crystal & case & method & remark & result \\
\hline
bare Mo(110) & reaction [C6H5N]H* + TaCl5 → [C6H5N]TaCl4* + HCl at a full inhibitor layer of aniline (bound by aniline → C6H6N* + ½ H2; 2.6 per nm²), 1.54 nm² cell, gas at 10 Pa & transition-state theory on r2SCAN+rVV10 & not checked against measurements; with estimated vibrations & log10(r$_{net}$ / s⁻¹) per site at 250 °C, competing reactions neglected -3.2; log10(r$_{net}$ / s⁻¹) per site at 400 °C, competing reactions neglected -2.7; log10(r$_{net}$ / s⁻¹) per site at 550 °C, competing reactions neglected -2.3 \\
clean Cu(111) surface & reaction HfCp(NMe2)3 → C11H22HfN3* + H* (by C-H scission; HfCp(NMe2)3 = (cyclopentadienyl)tris(dimethylamido)hafnium) at a full inhibitor layer of pivalic acid (bound by tBuCOOH → C5H9O2* + ½ H2; 3.4 per nm²), surface cell area 1.48 nm², p = 10 Pa & transition-state theory on rev-vdW-DF2//r2SCAN+rVV10 & not checked against measurements; a product has no bond to the surface, and might desorb; an unconfirmed saddle; assumes that the H is carried off; the inhibitors move aside, over an unknown barrier; with estimated vibrations & log10(r$_{net}$ / s⁻¹) per site at 150 °C, competing reactions neglected -16.4; log10(r$_{net}$ / s⁻¹) per site at 250 °C, competing reactions neglected -13.8; log10(r$_{net}$ / s⁻¹) per site at 350 °C, competing reactions neglected -11.9 \\
bare TiN(100) & reaction Mo(C6H6)2 → C12H11Mo* + H* (by C-H scission, on the surface's metal atoms) at a full inhibitor layer of aniline (bound by aniline → C6H6N* + ½ H2; 4.5 per nm²), 1.78 nm² cell, gas at 10 Pa & transition-state theory on r2SCAN+rVV10 & not checked against measurements; a spectator ligand has slipped on or left its metal; a structure isn't fully relaxed; assumes that the H is carried off; other bonds change too; with estimated vibrations & log10(r$_{net}$ / s⁻¹) per site at 150 °C, competing reactions neglected -41.8; log10(r$_{net}$ / s⁻¹) per site at 250 °C, competing reactions neglected -33.8; log10(r$_{net}$ / s⁻¹) per site at 350 °C, competing reactions neglected -28.3 \\
amorphous SiO2 with 4.1 OH per nm² & reaction O-H* + CoCp2 → O-Co(C5H5)* + CpH (CoCp2 = bis(cyclopentadienyl)cobalt) at a full inhibitor layer of bis(dimethylamino)dimethylsilane (bound by SiMe2(NMe2)2 + H* → SiC4H12N* + C2H7N; 2.1 per nm²), 1.45 nm² cell, gas at 10 Pa & transition-state theory on rev-vdW-DF2//r2SCAN+rVV10 & not checked against measurements; one patch of a glass that a learned potential made; the slab has a lower form; with estimated vibrations & log10(r$_{net}$ / s⁻¹) per site at 150 °C, competing reactions neglected -25.1; log10(r$_{net}$ / s⁻¹) per site at 250 °C, competing reactions neglected -20.5; log10(r$_{net}$ / s⁻¹) per site at 350 °C, competing reactions neglected -17.4 \\